Simulation summary

a-In-Ga-O (cation ratio In:Ga = 2:1), O atom (bonded to 2 In and 2 Ga; 3.15 Å from the defect) at an O vacancy holding one H (charge +1; as H on metal; the missing O was bonded to 4 In; nearest metals In at 2.1 Å, In at 2.1 Å, In at 2.4 Å, In at 2.5 Å and Ga at 3.4 Å)
functional: LAK on r²SCAN geometries
remark: such values missed their lab check; a learned potential made the glass
electric quadrupole coupling constant C_Q of the O-17 nucleus: 1.99 MHz

a-In-Ga-O (cation ratio In:Ga = 1:5), O atom (bonded to 3 Ga; 3.62 Å from the defect) at an O vacancy holding one H (charge -1; as H on metal; the missing O was bonded to 1 In and 2 Ga; nearest metals Ga at 1.7 Å, In at 1.9 Å, Ga at 2.1 Å, Ga at 3.1 Å and Ga at 3.6 Å)
functional: DFT (r2SCAN)
remark: such values missed their lab check; a learned potential made the glass; metals trap two of the electrons, and in HSE06 such forms are almost never as stable as charge +1; the sign means little, as η is near 1
electric quadrupole coupling constant C_Q of the O-17 nucleus: -5.33 MHz
asymmetry parameter of the nuclear quadrupole interaction: 0.94